r2SCAN predicts that Ta2Nb2V2AsP5 (Cm) has a formation energy from the elements of -0.93 eV atom⁻¹.

SevenNet-0+D3(BJ) (machine-learned potential) predicts that AsOCl (P4/nmm) has a formation energy from the elements of -0.91 eV atom⁻¹.